Calculated properties

formula	space group	system	theory	density of states within about 0.2 eV of the Fermi level [states/eV per atom]
barium silicide(110) surface	I4₁/amd, no. 141	8.3 Å thick	r2SCAN+rVV10	0.494
δ′-niobium(III) nitride(101̄0) surface	-	10.2 Å thick	DFT-PBEsol	0.502